Simulation summary

* amorphous Ga-Zn oxide (Ga:Zn = 2:1), Zn atom (bonded to 4 O; 3.87 Å from the defect) at an O vacancy (charge 0; the missing O was bonded to 2 Ga and 1 Zn; nearest metals Ga at 1.5 Å, Ga at 1.6 Å, Zn at 1.6 Å, Zn at 3.7 Å and Ga at 3.8 Å): LAK on r²SCAN geometries (remark: such values missed their lab check; a learned potential made the glass; the sign means little, as η is near 1) QCC C_Q for Zn-67 -20.7 MHz
* a-InGaZnO (In:Ga:Zn = 5:1:6), Zn atom (bonded to 4 O; 3.24 Å from the defect) at an O vacancy (charge +2; the missing O was bonded to 2 In and 1 Ga; nearest metals Ga at 1.8 Å, In at 2.4 Å, In at 2.6 Å, Zn at 3.2 Å and In at 3.5 Å): LAK on r²SCAN geometries (remark: such values missed their lab check; a learned potential made the glass) QCC C_Q for Zn-67 30.2 MHz